| Formula | Case | Method | Magnetic moment within the S's atomic spheres (at 93.7 fs) [μB] | Magnetic moment within the S's atomic spheres (at 117.76 fs) [μB] | Magnetic moment within the S's atomic spheres (at 142.9 fs) [μB] |
|---|---|---|---|---|---|
| GaAs(100)-(2×2), ending in As-S pairs | recoil ejection of S from the surface, single MD trajectory, 7.263 eV outward normal recoil of S (2 S-Ga, 1 S-As surface bonds, depth 0.35 Å below the top atom), cell area 1.28 nm², 0 K | r2SCAN molecular dynamics | 1.02 | 1.06 | 1.08 |